DFT results

compound	space group	system	theory	remark	result
Au2HgSiSSe3	Cm	-	PBE0	-	calculated E_g^dir 1.785 eV
CaInI3	R3m	-	WC	-	calculated E_g^dir 3.498 eV
BiPd2SbAs2	No. 4	-	PET-OMat-S (machine-learned potential)	-	volume per atom 21.8 A^3/atom
tellurium trioxide (TeO3)	No. 167	-1.6% uniaxial strain along [0001]	PBEsol	-	orientationally averaged effective hole mass (harmonic average) 2.502 m_e; energy difference ΔE with respect to the unstrained lattice 1.734 meV per atom; uniaxial stress (+ tensile, − compressive) -2.920 GPa
Ni2Ba3O6	No. 139	-	OFR2	-	net magnetic moment μ 0.18 μ_B/atom
Hf3Cr2In3	Immm	spins ferromagnetic	HSE06	-	net magnetic moment μ 0.67 μ_B/atom
Sc4CuO7	C2/m	-	r²SCAN+rVV10	-	N(E) within ~0.4 eV of E_F 0.067 states/eV per atom
Al2PtHf6	No. 189	+1.6% uniaxial strain along [1-100]	r2SCAN	-	optical reflectivity at a wavelength of 589 nm 49.67 %; n(589 nm) 3.812; imaginary part of the refractive index at 589 nm 2.672; n(193 nm) 1.622; imaginary part of the refractive index at 193 nm 1.944
Ag5CuAs2S8	No. 5	at 2 GPa	SevenNet-0 (machine-learned potential)	-	volume per atom 21.6 A^3/atom
ordered Hf0.75Zr0.25Sb0.5As0.5	No. 164	+1.5% biaxial strain in the (10-10) plane	r²SCAN-L	doubtful: the average over energy may be far from the value at the Fermi level itself, and can even change the other way	N(E) within ~0.4 eV of E_F 0.303 states/eV per atom
Cd3Fe4Ge	No. 123	on the lattice of Fe4Al3Ge	optB86b-vdW	-	calculated bandgap 0.00 eV
La3Au3Bi2AsH3	R3	-	HSE06	doubtful	CBM effective mass 0.88 m_e